vdW-DF-C09 run on trigonal Li2TiI6 (space group P-31m, No. 162) finished: volume = 30.1 Å³ per atom
rev-vdW-DF2 run on rhombohedral HfSe2 (hafnium diselenide) (space group R-3m, No. 166) finished: elastic constant C33 = 35.15 GPa, elastic constant C44 = 3.75 GPa, Poisson's ratio (Hill average) = 0.283
GW (G0W0@r²SCAN) run on triclinic C4H5PO4S (space group P-1, No. 2) finished: theoretical smallest direct gap = 5.157 eV
r²SCAN+rVV10 run on rhombohedral YCr2AlO6 (space group R3, No. 146), R3 atomic arrangement with 12% mixed pairs (remark: not the ground state) finished: largest spin moment on one atom = 2.599 μB, energy relative to the R3 order with 100% unlike pairs = -3.343 meV/atom